Ru-site Al at the [1-10] symmetric tilt Σ3 (112) grain boundary in CsCl-type RuAl, substituting on the most open Ru site, one antisite atom per 0.87 nm² by r²SCAN (remark: not checked against measurements; the host has moments that may be an artifact) → segregation energy E_seg (zero: solute substituting in bulk RuAl, negative: bound) -0.25 eV